formula & space group & functional & DOS(EF) [per eV per atom] \\
\hline
Ac₂CFe₂Ge₂ & C2/m & r²SCAN & 0.12 \\
Ca₂Cu₅Ga₄ & Fmmm & r²SCAN & 0.37 \\
HfFeSn & P-62m & r²SCAN & 0.36 \\
TbReB4 & Pbam & r²SCAN & 0.25 \\